First-principles data

HLE16 predicts that MgZn$_6$O$_7$ (#160) has a computed smallest direct gap of 3.065 eV.
LC-ωPBE predicts that VPb$_2$I$_6$ (#12) (in the VSn$_2$I$_6$ lattice) has a computed band gap of 6.70 eV.
PET-OMat-S (machine-learned potential) gives BaSr$_5$Ni$_2$O$_8$ (#5) a shear modulus (Hill average) of 39.12 GPa, a Young's modulus (Hill average) of 101.0 GPa, a highest zone-centre vibration of the computed cell of 598.4 cm⁻¹, an energy of mixing from Ba3NiO4 and Sr3NiO4 in the R-3c structure of 11.64 meV/atom, a Poisson's ratio (Hill average) of 0.291 and a longitudinal speed of sound in a polycrystal of 5.080 km/s.
DFT (PBEsol) gives Li$_2$LuAlO$_4$ (#121) (remark: without LO-TO splitting) a highest zone-center phonon frequency of 706 cm⁻¹.
MACE-MPA-0 (machine-learned potential) gives Nb$_5$Pd (#65) a volume of 17.6 Å³ per atom.
HSE12s predicts that VPtSSe$_3$ (#6) has a net magnetic moment of 0.17 μB per atom.
r2SCAN meta-GGA predicts that alpha-scandium has a resistivity times mean free path, ρλ (along c) of 5.097 10⁻¹⁶ Ω m².
LAK predicts that TiAlC$_2$ (#187) has a volume of 11.9 Å³ per atom.
HSE06 hybrid DFT predicts that NaGaSe2 (I-42d) has a computed smallest direct gap of 2.820 eV.
SG4 predicts that V2NbMoC3 (R3m) has a density of states within about 0.2 eV of the Fermi level of 0.563 states/eV per atom.
SevenNet-0+D3(BJ) (machine-learned potential) gives YScCu$_2$O$_2$S$_2$ (#99) a lowest optical phonon at the zone centre (negative if imaginary) of 33.53 cm⁻¹.
HSE06 hybrid DFT predicts that Mg$_3$AlGaS$_6$ (#160) has a computed smallest direct gap of 1.290 eV.